pre-reaction complex of the gas-phase protolysis CoCl₂ + CH₃OH → Co(CH₃O)Cl + HCl, quartet by ωB97X-D3(BJ) → distance between the Co and Cl atoms whose bond is broken in the reaction 2.16 Å, Mayer bond order of the Co–Cl bond broken in the reaction 0.94, distance between the H and O atoms whose bond is broken in the reaction 0.97 Å, Mayer bond order of the H–O bond broken in the reaction 0.95, cobalt–oxygen distance for the bond that the reaction forms 2.06 Å, Co-O Mayer bond order (bond formed by the reaction) 0.31